| formula | symmetry | functional | energy relative to the composition-weighted average of Ge3N4 and Si3N4 in their I-43d forms [meV per atom] |
|---|---|---|---|
| Si5GeN8 | I-4 | MACE-MPA-0 (machine-learned potential) | 11.38 |